DFT results

Within r2SCAN, Sn3W(PO4)6 [R3] is found to have a powder SHG coefficient of 1.93 pm/V, a maximum SHG coefficient d for parallel pump and harmonic polarizations of 2.78 pm/V and a Miller's ratio of 0.263 pm/V.
Within r2SCAN+rVV10, monoclinic NbS2Br2 [C2/m, no. 12] (calculated at 300 K) is found to have a median speed of the phonons responsible for heat conduction along the easiest heat-flow direction of 2.3 km s⁻¹ and a median lifetime of heat-carrying phonons along the direction of highest thermal conductivity of 17 ps.
Within r2SCAN+U, rhombohedral Fe2MgCu3O8 [R-3m, no. 166] (calculated at 300 K) (remark: metallic, and in good metals electrons carry most of the heat; the lattice part leaves out scattering by electrons, so may be too high) is found to have a κ_L along a in a single 100 nm grain of 6.4 W/(m·K), an intragrain lattice thermal conductivity along b for a grain size of 100 nm of 6.4 W/(m·K) and a c-axis lattice thermal conductivity of a single 100 nm grain of 7.1 W/(m·K).
Within r2SCAN+rVV10, tetragonal Ga2SbP [P-4m2, no. 115] (calculated at 300 K) is found to have a median mean free path of heat-carrying phonons of 240 nm, a thermal-conductivity-weighted median phonon group velocity of 2.4 km s⁻¹ and a median lifetime of heat-carrying phonons of 96 ps.
Ni3(AsO4)2 [P-1] (at 300 K) was studied in r2SCAN+U, where its phonon frequency below which 50% of the heat is carried equals 76 cm^-1 and its phonon frequency below which 90% of the heat is carried equals 212 cm^-1.
monoclinic Ba6SeS5 [C2/m, no. 12] (calculated at 600 K) was studied in r2SCAN+rVV10, where its phononic part of the thermal conductivity equals 2.6 W/(m·K), its κ_lat without phonon-isotope scattering equals 2.6 W/(m·K), its κ_L at 100 nm grain size equals 1.7 W/(m·K), its thermal diffusivity of the lattice equals 2.1 mm²/s, its isochoric volumetric heat capacity equals 1.24 MJ/(m³ K) and its anharmonic linewidth/frequency (heat-capacity-weighted, %) equals 5.4.
Within r2SCAN, monoclinic Ca2MgB2O6 [C2/m, no. 12] is found to have an average phonon frequency of the Ca atoms of 200 cm^-1, an average phonon frequency of the Mg atoms of 343 cm^-1, an average phonon frequency of the B atoms of 913 cm^-1 and an average phonon frequency of the O atoms of 482 cm^-1.
Within r2SCAN, SrMg2Cu2Ge2 [R-3m] is found to have a median phonon energy weighted by contribution to the resistivity at 77 K of 14 meV.